Simulation summary

Task: estimate the DFT (r2SCAN) result for AlTa<sub>2</sub>W<sub>8</sub> in C2/m.
Answer: average distance from the Al site to its 8 nearest neighbors 2.777 Å

Q: What does SevenNet-0 (machine-learned potential) give for Ru3Ag2Cu2 in I4mm?
A: The volume per atom is 14.4 A^3/atom.

Task: estimate the DFT (r2SCAN) result for MgY2Ni9 in R3m (-1.5% biaxial strain in the (10-10) plane) (remark: doubtful).
Answer: total energy per atom referenced to zero strain 4.887 meV per atom and average in-plane stress (tensile positive) -3.914 GPa

Q: What does hybrid DFT (HSE06) give for MgCd<sub>2</sub>Zn<sub>3</sub>Te<sub>6</sub> in Cm (-0.75% biaxial strain in the (010) plane)?
A: The calculated minimum direct energy gap is 1.872 eV.

Q: What does mBEEF give for AmOCl in P4/nmm (+1.5% uniaxial strain along [110]) (remark: doubtful)?
A: The D(E) averaged from about 0.2 eV below to about 0.2 eV above E<sub>F</sub> is 1.470 states/eV per atom and the degree of spin polarisation around E<sub>F</sub> is 100 %.

Q: What does DFT (PBEsol) give for Ga<sub>4</sub>Al<sub>3</sub>P<sub>2</sub>As<sub>5</sub> in Imm2 (at 1 GPa)?
A: The calculated minimum direct energy gap is 1.231 eV.

Q: What does hybrid DFT (HSE06) give for Ba<sub>5</sub>Mg in Cmmm?
A: The v<sub>t</sub> (polycrystal) is 1.312 km s⁻¹ and the Debye characteristic temperature from elastic data is 112.2 K.

Task: estimate the hybrid DFT (HSE06) result for SnGeSeTe in R3m.
Answer: unit cell dimension a 4.198 Å, c lattice constant 21.78 Å, theoretical density 5.962 g/cm³, mean distance to the closest neighbouring atom 2.831 Å, min. Te–1NN distance 2.835 Å and maximum first-shell bond length around tellurium 2.835 Å

Q: What does DFT (PBEsol) give for Ca<sub>5</sub>In in C2/m (remark: doubtful)?
A: The D(E) averaged from about 0.2 eV below to about 0.2 eV above E<sub>F</sub> is 0.952 states/eV per atom.

Q: What does PET-OMat-S (machine-learned potential) give for Au<sub>5</sub>NiAs in P4/mmm?
A: The incompressibility is 113 GPa.

Q: What does DFT (r2SCAN) give for Mg<sub>3</sub>CdZn<sub>2</sub>S<sub>6</sub> in Cm?
A: The volume per atom is 22.0 A^3/atom.

Task: estimate the hybrid DFT (HSE06) result for Cr<sub>2</sub>PdTe<sub>6</sub> in P-31m (at 4 GPa).
Answer: D(E) averaged from about 0.2 eV below to about 0.2 eV above E<sub>F</sub> 0.272 states/eV per atom, degree of spin polarisation around E<sub>F</sub> 14.68 % and max. atomic spin moment m<sub>s</sub> 3.061 μ_B